First-principles data

DFT-r2SCAN gives MnCoAl5 (space group P4/mmm) a formation energy of -0.28 eV per atom.
DFT-r2SCAN gives trigonal Ba₂H₃Br (space group No. 164) a formation energy of -1.16 eV per atom.
r²SCAN+rVV10 predicts that rhombohedral Ag₃AuS₂ (space group No. 166) (nonmagnetic calculation) has a formation energy of 0.04 eV per atom.
DFT-r2SCAN predicts that orthorhombic Ca₃Ga₅ (space group No. 63) has a formation energy of -0.59 eV per atom.
Measurements on CaSiO3 (P-1) find a formation enthalpy of -378.6 kcal/mol (β (wollastonite), 298 K). DFT-r2SCAN gives breyite (CaSiO3) (space group P-1) a formation energy of -3.26 eV per atom.
When Sc2S3 (Fddd) is measured, the formation enthalpy is -1171.5 kJ/mol (298 K). DFT-r2SCAN predicts that rhombohedral Sc₂S₃ (space group No. 167) has a formation energy of -2.16 eV per atom.
rev-vdW-DF2 gives NbTe5 (space group Cmcm) a formation energy of -0.20 eV per atom.
DFT-r2SCAN predicts that Chevrel-phase YMo₆S₈ has a formation energy of -1.06 eV per atom.
r²SCAN+rVV10 predicts that Li2InBi (space group Fm-3m) has a formation energy of -0.39 eV per atom.
DFT-r2SCAN predicts that FeGa6Sn2 (space group Amm2) has a formation energy of 0.09 eV per atom.
DFT-r2SCAN predicts that orthorhombic Sr₃Fe₂O₅ (space group No. 71) has a formation energy of -2.39 eV per atom.
r²SCAN+rVV10 gives BiSb3S6 (space group P21/m) a formation energy of -0.33 eV per atom.
r²SCAN+rVV10 gives half-Heusler LaPdBi a formation energy of -1.09 eV per atom.
DFT-r2SCAN predicts that monoclinic Pd₂V₈O₁₅ (space group No. 15) has a formation energy of -2.25 eV per atom.
r²SCAN+U gives rhombohedral Fe₃B₇O₁₃I (space group No. 161) a formation energy of -2.34 eV per atom.
r²SCAN+U gives monoclinic CaLaFeMoO₆ (space group No. 7) a formation energy of -2.73 eV per atom.
DFT-r2SCAN gives tetragonal NaAgGa₂O₄ (space group No. 82) a formation energy of -1.69 eV per atom.
DFT-r2SCAN predicts that Sr5B4SeO14 (space group P4/mnc) has a formation energy of -2.67 eV per atom.
DFT-r2SCAN predicts that cubic ZnMnCr₄S₈ (space group No. 216) has a formation energy of -1.09 eV per atom.
Experimentally, ScO(OH) (orthorhombic) has a formation enthalpy of -1093.3 kJ/mol (298 K). r²SCAN+rVV10 predicts that α-ScO(OH) (space group Pnma) has a formation energy of -2.86 eV per atom.
DFT-r2SCAN gives κ-Zr₉Mo₄Ni a formation energy of -0.13 eV per atom.
As measured, Co2Al5 (P63/mmc) has a formation enthalpy of -294 kJ/mol, or -0.435 eV/atom (ε). DFT-r2SCAN predicts that hexagonal Co₂Al₅ (space group No. 194) has a formation energy of -0.41 eV per atom.
DFT-r2SCAN predicts that RuIr (space group P-6m2) has a formation energy of -0.03 eV per atom.
DFT-r2SCAN gives rhombohedral MgZrO₃ (space group No. 148) a formation energy of -3.36 eV per atom.